First-principles data

Calculations on LuScIn (P4/nmm) with GGA-PBEsol yield a basal-plane resistivity scaling figure of merit (ρ0λ) of 16.61 10⁻¹⁶ Ω m², a ρ0 × λ (∥ c) of 26.51 10⁻¹⁶ Ω m² and a VRH Poisson's ratio of 0.350.